Calculated properties

Crystal; Symmetry; Case; Method; Remark; Result
dissociation of adsorbed SiCl3I into adsorbed SiCl2I and an adsorbed Cl atom on Si-terminated IrSi(011) (axes b < a < c); -; -; RPBE//rev-vdW-DF2; further bonds break past the saddle; apparent activation barrier, referenced to the gas-phase reactant 1.24 eV
cyclo[CH(CH(CH3)2)CH2CH2CH(CH3)CH2CH2] adsorbed on Ru(10-11); -; -; detailed balance with unit sticking on r2SCAN+rVV10//rev-vdW-DF2; the same calculation in rev-vdW-DF2 missed its lab check on binding energies; "log₁₀ of the desorption rate coefficient in s⁻¹ at 200 °C 0.2; log₁₀ of the desorption rate coefficient in s⁻¹ at 300 °C 3.2; log₁₀ of the desorption rate coefficient in s⁻¹ at 400 °C 5.2"
gaseous Mg(acac)2(py); -; acac: acetylacetonato, py: pyridine; PBE0-D3(BJ); -; "electric dipole moment 4.06 D; orbital energy of the HOMO -6.08 eV; theoretical frontier orbital energy gap 4.61 eV; zero-point vibrational correction 832.8 kJ/mol; standard absolute molar entropy, 298 K 671 J/(mol K); harmonic wavenumber of the strongest infrared band 1666 1/cm"
reaction Ti(CH3CH(CH3)O)4(NH3)* → Ti(CH3CH(CH3)O)4(NH2)* + H* on N/Ti-terminated TiN(100); -; -; optB88-vdW//rev-vdW-DF2; "the same calculation in rev-vdW-DF2 missed its lab check; the barrier may be too low, as DFT didn't follow the whole path"; activation energy (E_a) relative to the adsorbed reactant state 2.40 eV
surface reaction AlH2Br* → AlH2* + Br* on the Al-terminated γ-TiAl(110) surface; -; -; harmonic transition-state theory on optB88-vdW//rev-vdW-DF2; the same calculation in rev-vdW-DF2 missed its lab check on barriers; "log10 of the reverse rate constant in s⁻¹ at 300 °C, per site at unit coverages 11.7; base-10 logarithm of the reactive sticking coefficient at 300 °C 0.0"
tBuCOOH adsorbed on amorphous SiO2 with 4.1 Si-CH3 per nm²; -; coverage 0.69 per nm², intact; r2SCAN+rVV10; "one small patch, and a learned potential made the glass; at best metastable, as a reacted form is lower in r2SCAN+rVV10"; "adsorbate charge state from Bader charge analysis (net charge, electron gain negative) -0.02 e; adsorption-induced vacuum level shift 0.01 eV"
bare MgO(100); -; "C atom (bonded to 3 H and N; one of 2 alike) of intact adsorbed HNMe2, coverage 0.71 per nm²"; r2SCAN on r2SCAN+rVV10 geometries; -; "Q_Bader of C (ground state) 0.38 e; Bader charge of C with the core hole (hole charge included) -0.78 e; increase in the adsorbate's Bader electron population with the core hole (an overestimate of the charge transfer) 0.10"
chlorine substituted on the Al sublattice at the symmetric (112)[1-10] tilt grain boundary in θ-CuAl2; -; 1.21 at/nm² of solute; r2SCAN + Landauer transport; "this method missed its lab check on pure metals' clean boundaries; may include another fault beside the boundary; a lower structure may exist; may not be converged"; "RA_doped − RA_clean 0.218 fΩ m²; specific resistance 0.806 fΩ m²; average reflection probability R 44.5 %; G/A (Landauer) 0.5522 ×10¹⁵ S/m²"
2H-tungsten diselenide; P63/mmc; tungsten divacancy (V_W–V_W), 2H polytype, at the measured lattice, charge 0, atom: Se with 2 W at 2.47 to 2.54 Å, 2.5 Å from the defect; r2SCAN; -; "QTAIM atomic charge of Se in the ground state -0.52 e; Se Bader charge variation ΔQ with respect to the perfect lattice 0.02 e"
acetylacetone (enol) adsorbed on Si(100)-(2×1), with one Cl on each dimer atom; -; undissociated, 0.85 molecules/nm²; HSE06-D3//r2SCAN+rVV10; not checked against measurements; electronic adsorption energy ΔE_ads, exothermic negative -0.41 eV
phosphosilicate glass (P/Si molar ratio 0.125, simulated as Si32P4O74); -; one Cl2 molecule, bottleneck of one cell, ring = 8 Si + 1 P + 9 O, d(bottleneck center–nearest atom) = 2.17 Å in the unperturbed host, guest–host d_min = 2.72 Å for Cl···O; r2SCAN on r2SCAN+rVV10 geometries; "not checked against measurements; the glass is a bond-switching model"; "overall permeation barrier along the optimal minimum-energy path (MEP) through the glass, referenced to the isolated gas species 1.63 eV; activation energy for diffusion, from the most stable site to the top of the easiest path through the glass 1.62 eV"
amorphous 1:4:1 indium-gallium-zinc oxide; -; "O atom (bonded to 2 Ga and 1 Zn; 2.82 Å from the defect) at interstitial H (charge +1; as a hydroxyl; nearest metals Ga at 2.3 Å, Zn at 2.5 Å, Ga at 2.5 Å, Ga at 2.5 Å and Zn at 2.8 Å)"; LAK on r2SCAN geometries; "such values missed their lab check; a learned potential made the glass"; ¹⁷O QCC (C_Q) 4.31 MHz
the gas-phase reaction IrCp(CO)(thf) → IrCp(thf) + CO; -; thf: tetrahydrofuran; PBE0-D3(BJ); not checked against measurements; "bond dissociation enthalpy (BDE) at 298 K 289.8 kJ/mol; ΔrS(298 K, 1 bar) 174 J/(mol K)"
amorphous SiCN:H dielectric whose H atomic fraction is 39% (represented by Si36N22C28H54); -; reaction Si-C + CH3OH → Si-OCH3 + H-C of one molecule with one Si-C bond, scission of a representative 1.89 Å bond, with 3 N and 1 C around the attacked silicon and 2 H and 2 Si around the leaving carbon, whose other bonds lie 107°, 110° and 115° from it; PBE0-D3(BJ) on r2SCAN+rVV10 geometries; the glass is a bond-switching model; "theoretical HOMO–LUMO gap at Γ of the initial molecule-free cell 5.46 eV; theoretical E_g(Γ) of the cell in the reactant complex 5.52 eV; theoretical electronic gap of the cell at k = 0 in the transition state (TS) 5.43 eV; theoretical Γ-point band gap of the product supercell 5.43 eV"
gas-phase ion-pair formation e⁻ + Ta(SiMe3)F4 → Ta(SiMe3)F3⁺ + F⁻ + e⁻; -; -; B2GP-PLYP-D3(BJ)//ωB97X-D3(BJ); not checked against measurements; 0 K thermochemical threshold energy 9.34 eV
the aqueous cleavage of the Ge-O bond of Ge(OH)3-OSi(OH)3 (a cluster model of SiGe's oxide) by HF2⁻; -; 3 further explicit waters, etchant at 1 mol/L, associative path; ωB97M-V/C-PCM//B3LYP-D4; this method missed its lab check; "overall free-energy barrier ΔG‡ (25 °C, largest climb from the reactants or any earlier minimum, even an off-pathway one) 28.5 kJ/mol; log10(k_Eyring/s⁻¹) per bond at 25 °C with 1 mol/L etchant 7.8"
vacuum-separated Hf0.5Zr0.5O2 (011) slab containing 5 cation planes and constructed from the nonpolar orthorhombic structure (space group Pbcn); -; Miller indices referred to a 4.9 × 5.7 × 5.2 Å cell, alternating Hf and Zr planes, clean surface; LDA on r2SCAN+rVV10 geometries; "not checked against measurements; it may have no barrier to the lower form; only metastable"; "specific surface energy (mean of both faces) 1.90 J/m²; energy with respect to the bulk monoclinic (P21/c) phase 1099.6 meV per cation; magnitude of the vacuum-level offset between the two faces 0.27 eV"
Ge; Fd-3m; P on Ge's site at the intrinsic stacking fault on (111), charge +1, relative to its site in the bulk; HSE06 on r2SCAN geometries (VASP); not checked against measurements; "E_seg (hexagonal stacking, 0.4 Å from the fault midplane) -0.021 eV; E_seg (hexagonal stacking, 2.9 Å from the fault midplane) -0.001 eV"
gaseous GeMe2(O2CH); -; name: (formato)dimethylgermanium; ωB97M-V//ωB97X-D3(BJ); not checked against measurements; adiabatic ionization potential 6.01 eV
MoO2I2; C2/c; -; r2SCAN+rVV10//rev-vdW-DF2; "not checked against measurements; has imaginary modes; its phonons are doubtful"; "ΔG_f at 200 °C (harmonic phonons) relative to solid Mo, O2(g) at 1 bar and I2(g) at 1 bar -1.062 eV per atom; ΔG_f at 300 °C (harmonic phonons) relative to solid Mo, O2(g) at 1 bar and I2(g) at 1 bar -0.995 eV per atom; ΔG_f at 400 °C (harmonic phonons) relative to solid Mo, O2(g) at 1 bar and I2(g) at 1 bar -0.930 eV per atom"
polar o-HfO2 with 6.25% of the cations replaced by Si; -; coherent with the (111) plane of the polar phase at +2% biaxial strain, in its own most stable orientation, one SQS supercell (Hf30Si2O64); r2SCAN+rVV10; the best-oriented polar phase is strongly distorted; "mean atomic charge of Si from Bader analysis 3.30 e; mean atomic charge of Hf from Bader analysis 2.73 e; mean atomic charge of O from Bader analysis -1.38 e"
PdTeI; P42/mmc; structure optimized with r2SCAN; r2SCAN with spin–orbit coupling; without dispersion, so weakly bound layers or chains may lie too far apart; "ballistic conductance per unit area across the (001) plane 0.502 ×10¹⁵ S/m²; ballistic conductance per unit area across the (100) plane 0.0571 ×10¹⁵ S/m²; ballistic conductance per unit area across the (110) plane 0.0589 ×10¹⁵ S/m²; ballistic conductance per unit area across the (101) plane 0.415 ×10¹⁵ S/m²; ballistic conductance per unit area across the (111) plane 0.362 ×10¹⁵ S/m²"
bixbyite-structure In2O3(111) surface hydroxylated with 3.4 bridge-bonded OH per nm²; -; "reaction O-GaMe2* + H2O → O-GaMe(OH)* + CH4 (co-reactant's ligand exchange; following O-H* + GaMe3 → O-GaMe2* + CH4; the grafted Ga is bonded to one O and one OH of the surface), cell cross-section 1.78 nm² parallel to the surface"; ωB97M-V//r2SCAN+rVV10; "r2SCAN+rVV10 missed its lab check on barriers; the barrier may be largely the molecule's release from another site"; "activation barrier from the adsorbed state 1.40 eV; ΔE‡ measured from the infinitely separated reactants 0.32 eV; E_b,rev from an intermediate state 1.07 eV; overall barrier height, largest energy difference between any state and a later, higher one, counting desorption 1.51 eV"
aqueous cleavage of the Sb-O bond of Sb(OH)2-OSb(OH)2 (a cluster model of the native oxide of a III-V compound of Sb) by HCl; -; 1 M pre-complexed etchant, +3 explicit H2O, associative route; ωB97M-V/C-PCM//B3LYP-D4; "this method missed its lab check; the change with temperature is unreliable"; log10 of the per-bond transition state theory rate in s⁻¹ at 80 °C with 1 M preformed etchant complex 7.9